Calculated properties

We ran DD-PBE0 on HSE06 geometries on the La-O pair (La_Al–O_i) in alpha-aluminium oxide (R-3c) (charge -1, spin 1/2, about C1 symmetry, nucleus: O with 3 Al at 1.80 to 1.99 Å and 1 O at 1.87 Å, part of the defect, 1.87 Å from the atom with the most spin) (remark: this charge is never the stable one) and found that its isotropic hyperfine parameter a for ¹⁷O is -72.4 MHz, its A_dip(¹⁷O) (A∥ = A_iso + 2A_dip) is -78.9 MHz, its nuclear quadrupole coupling constant of ¹⁷O is -4.80 MHz and its atomic spin population (Voronoi partitioning) is 0.444 electrons.
When a Sc dopant on a Zr site (Sc_Zr) in m-zirconium oxide (charge +1, spin 1, about C1 symmetry, nucleus: O with 3 Zr at 2.06 to 2.14 Å, 2.73 Å from the atom with the most spin) is calculated with r²SCAN on HSE06 geometries (remark: a lower, rearranged state exists; in a test radical the isotropic part was over 25% off the all-electron value), the isotropic hyperfine parameter a for ¹⁷O is -3.73 MHz and the A_dip(¹⁷O) (A∥ = A_iso + 2A_dip) is -4.54 MHz.
We ran DD-PBE0 on HSE06 geometries on the F-Sr pair (F_O–Sr_Hf) in hafnium dioxide (Pca2_1) (charge 0, spin 1/2, on the O site with 3 Hf at a mean 2.10 Å, about C1 symmetry, nucleus: O with 1 O at 2.07 Å, 2 Hf at 2.08 Å and 1 Sr at 2.33 Å, with the most spin) (remark: this charge is never the stable one; the electron may be partly the host's own) and found that its isotropic hyperfine parameter a for ¹⁷O is -52.4 MHz, its A_dip(¹⁷O) (A∥ = A_iso + 2A_dip) is -95.0 MHz, its nuclear quadrupole coupling constant of ¹⁷O is -9.72 MHz and its atomic spin population (Voronoi partitioning) is 0.584 electrons.